Crystal	Space group	Method	Formation energy [eV/atom]
InGaS2	P-3m1	PBE+D3(BJ)	-0.62